Calculated properties

| Formula | Symmetry | System | Method | Remark | Result |
|---|---|---|---|---|---|
| YAg8Al4 | C2/m | Tl substituting for Al, 1 in 8 | mBEEF | - | mean density of states in a window of roughly ±0.4 eV centred on EF 0.324 states/eV per atom |
| Sc4Au2AgGa | R-3m | neutral Ga-on-Ag antisite, 32-atom cell | rev-vdW-DF2 | - | mean density of states in a window of roughly ±0.4 eV centred on EF 0.895 states/eV per atom |
| YPd5Ga | P4/mmm, #123 | - | GGA-PBEsol | - | mean density of states in a window of roughly ±0.4 eV centred on EF 0.462 states/eV per atom |
| Mn3Fe4Pd3Ni4 | P4mm, #99 | - | optB88-vdW | - | mean density of states in a window of roughly ±0.4 eV centred on EF 0.993 states/eV per atom; electron spin polarization in an energy window around EF -38.06 %; maximum local spin moment 3.575 μ_B |
| Y2CoNiSn | Pm, #6 | - | r²SCAN | - | mean density of states in a window of roughly ±0.4 eV centred on EF 0.825 states/eV per atom; enthalpy of mixing ΔH_mix from the Cmmm end members Y2Ni2Sn and Y2Co2Sn 68.97 meV atom⁻¹ |
| Au3Cu | Pmmn | Hg substituting for Au (site 2 of 2), 1 in 24 | PBEsol+D3 | - | mean density of states in a window of roughly ±0.4 eV centred on EF 0.269 states/eV per atom |
| MgIn8Bi6 | R-3, #148 | - | BEEF-vdW | - | mean density of states in a window of roughly ±0.4 eV centred on EF 0.447 states/eV per atom |
| Mg5AgZn2 | I4/mcm, #140 | - | GGA-PBEsol | - | mean density of states in a window of roughly ±0.4 eV centred on EF 0.310 states/eV per atom; isotropic shear modulus μ (Hill approximation) 26.42 GPa; Hill Young's modulus EH 67.54 GPa; single-crystal elastic constant C11 92.72 GPa; single-crystal elastic constant C12 27.83 GPa; single-crystal elastic constant C13 39.42 GPa |
| Sc3NiZn2 | C2/m | - | HSE | - | mean density of states in a window of roughly ±0.4 eV centred on EF 0.532 states/eV per atom |
| Sc6NbO12 | R-3 | neutral H interstitial, 38-atom cell | GGA-PBEsol | - | mean density of states in a window of roughly ±0.4 eV centred on EF 0.487 states/eV per atom |
| Nb3MoN4 | P-6m2 | C substituting for N (next to 6 Nb), 1 in 16 | r²SCAN | - | mean density of states in a window of roughly ±0.4 eV centred on EF 0.318 states/eV per atom |
| TaPt2SSe5 | P3m1, #156 | Sb_S, 1 in every 4 substituted | mTASK | - | mean density of states in a window of roughly ±0.4 eV centred on EF 0.248 states/eV per atom |
| Ta6C5N | Amm2, #38 | - | GGA-PBEsol | - | mean density of states in a window of roughly ±0.4 eV centred on EF 0.471 states/eV per atom; enthalpy of mixing ΔH_mix from the P-62m end members TaN and TaC -20.47 meV atom⁻¹ |
| MgY3Pd2CuAl2 | Amm2, #38 | neutral Mg_Al, 36-atom host supercell | HSE | - | mean density of states in a window of roughly ±0.4 eV centred on EF 0.511 states/eV per atom |
| eta-carbide-type Ti4Ni2O | - | - | HSE | - | mean density of states in a window of roughly ±0.4 eV centred on EF 0.401 states/eV per atom; electron spin polarization in an energy window around EF 25.34 %; maximum local spin moment 0.557 μ_B |
| Hf2ZrNbN4 | Pmm2, #25 | neutral V_N (site 4 of 4), 32-atom host supercell | MS1 | - | mean density of states in a window of roughly ±0.4 eV centred on EF 0.345 states/eV per atom |
| W2CoRuCu3Ni | C2/m, #12 | - | GAM | - | mean density of states in a window of roughly ±0.4 eV centred on EF 0.949 states/eV per atom; electron spin polarization in an energy window around EF 11.19 %; maximum local spin moment 1.551 μ_B |
| EuMg2Sb2 | P-3m1, #164 | As_Sb, x_As = 25% | r²SCAN | - | mean density of states in a window of roughly ±0.4 eV centred on EF 1.263 states/eV per atom; electron spin polarization in an energy window around EF 98.44 %; net spin magnetisation per cell 14 μ_B; maximum local spin moment 6.555 μ_B |
| La3AuGa3Ge2 | P31m | - | HSE | - | mean density of states in a window of roughly ±0.4 eV centred on EF 0.370 states/eV per atom |
| Ni5AuIn2 | I4/mmm, #139 | - | r²SCAN | - | mean density of states in a window of roughly ±0.4 eV centred on EF 0.757 states/eV per atom; electron spin polarization in an energy window around EF -38.30 %; maximum local spin moment 0.387 μ_B |
| Pd4Au3 | C2/m, #12 | - | v2-sregTM | - | mean density of states in a window of roughly ±0.4 eV centred on EF 1.105 states/eV per atom |
| Ti2WNi | Fm-3m, #225 | Hf_Ti, 1 in every 16 substituted | GGA-PBEsol | - | mean density of states in a window of roughly ±0.4 eV centred on EF 0.684 states/eV per atom |
| La6CuSe5 | C2/m, #12 | - | HSEsol | - | mean density of states in a window of roughly ±0.4 eV centred on EF 0.474 states/eV per atom |
| Pt7Ag6 | R-3m, #166 | - | GGA-PBEsol | doubtful | mean density of states in a window of roughly ±0.4 eV centred on EF 0.481 states/eV per atom |
| hexagonal copper(I) phosphide | - | Sn_P, 1 in every 6 substituted | HISS | - | mean density of states in a window of roughly ±0.4 eV centred on EF 0.115 states/eV per atom |
| Y2CuNi3Ge4 | P-4m2 | neutral Ge vacancy (site 1 of 3), 30-atom cell | HISS | - | mean density of states in a window of roughly ±0.4 eV centred on EF 0.346 states/eV per atom |
| La3Pt4Ge2 | C2/m, #12 | - | HSE | - | mean density of states in a window of roughly ±0.4 eV centred on EF 0.537 states/eV per atom |
| AuCu3Sn4 | P-3m1 | neutral Sn vacancy (site 2 of 4), 48-atom cell | GGA-PBEsol | - | mean density of states in a window of roughly ±0.4 eV centred on EF 0.347 states/eV per atom |
| Fe5GaSn2 | Cmmm, #65 | - | BEEF-vdW | - | mean density of states in a window of roughly ±0.4 eV centred on EF 0.959 states/eV per atom; electron spin polarization in an energy window around EF -50.66 %; maximum local spin moment 2.491 μ_B |
| Pd7Cu | Fm-3m, #225 | Fe_Cu, 1 in every 4 substituted | PBEsol+SOC | doubtful | mean density of states in a window of roughly ±0.4 eV centred on EF 1.317 states/eV per atom; net spin magnetisation per cell 8.721 μ_B |
| Pt5PdZn2 | Pbam, #55 | neutral Zn_Pt (site 3 of 3), 32-atom host supercell | DFT-LDA | - | mean density of states in a window of roughly ±0.4 eV centred on EF 0.765 states/eV per atom |
| epsilon-FeSi-type nickel monosilicide | - | Mg_Si, 1 in every 16 substituted | MS-PBEl | - | mean density of states in a window of roughly ±0.4 eV centred on EF 0.309 states/eV per atom |